According to r2SCAN meta-GGA, wolframite-type ScNbO4 (P2/c) has an electronic dielectric constant of 4.98, a minimum optical phonon frequency at q = 0 of 140 cm-1 and a top of the phonon spectrum at Γ with the LO–TO correction applied of 850 cm-1.